Computed values

At the r2SCAN level, Ba2ThIrO6 (Fm-3m) shows a mean atomic volume of 16 Å³ per atom.